Ag2CuPO4 (space group P1); r2SCAN meta-GGA; shear modulus G: 22 GPa; modulus of elasticity: 60 GPa
OsTi7Al16O40 (space group Fmm2, orthorhombic); r2SCAN meta-GGA; shear modulus G: 100 GPa; modulus of elasticity: 258 GPa
Pa15GeN16 (space group Im-3m, cubic); DFT (PBEsol); shear modulus G: 84 GPa; modulus of elasticity: 225 GPa
La2Si3O9 (space group P63/m, hexagonal); r2SCAN meta-GGA; shear modulus G: 32 GPa; modulus of elasticity: 81 GPa
orthorhombic chromium monoboride; r2SCAN meta-GGA; shear modulus G: 240 GPa; modulus of elasticity: 562 GPa
Zn2SiTe4 (space group I-42m, tetragonal); r2SCAN+rVV10; shear modulus G: 20 GPa; modulus of elasticity: 52 GPa
Co2Y13 (space group P-1, triclinic); r2SCAN meta-GGA; shear modulus G: 23 GPa; modulus of elasticity: 58 GPa
perovskite CuSeO3 (space group Pnma); r2SCAN meta-GGA; shear modulus G: 40 GPa; modulus of elasticity: 96 GPa
Ag5Mg5La2 (space group Pmmm, orthorhombic); r2SCAN meta-GGA; shear modulus G: 25 GPa; modulus of elasticity: 66 GPa
IrOsSc2 (space group Fm-3m, cubic); DFT (PBEsol); shear modulus G: 86 GPa; modulus of elasticity: 224 GPa
InRb3Sb2 (space group Ibam, orthorhombic); r2SCAN+rVV10; shear modulus G: 7 GPa; modulus of elasticity: 18 GPa
BaSb2 (space group P21/m, monoclinic); r2SCAN+rVV10; shear modulus G: 18 GPa; modulus of elasticity: 45 GPa
Sc3AsS (space group Pnma, orthorhombic); DFT (PBEsol); shear modulus G: 64 GPa; modulus of elasticity: 158 GPa
Ga2NiZr6 (space group P-62m, hexagonal); r2SCAN+rVV10; shear modulus G: 57 GPa; modulus of elasticity: 146 GPa
perovskite samarium scandium oxide; r2SCAN meta-GGA; shear modulus G: 89 GPa; modulus of elasticity: 230 GPa
TiAgLiF6 (space group P321, trigonal); r2SCAN meta-GGA; shear modulus G: 11 GPa; modulus of elasticity: 30 GPa